With ωB97M-V/SMD//B3LYP-D4, we obtain for the second intermediate in the aqueous cleavage of the B-N bond of B(NH2)(OH)-NHB(NH2)2 (a cluster model of boron nitride) by water (3 further explicit waters, in pure water, associative path; at this point: adduct) a B-N Wiberg bond order (bond to the leaving group) of 0.85, an intrinsic atomic orbital charge on the central B of 0.83 e and an intrinsic atomic orbital charge on the leaving N of -0.88 e.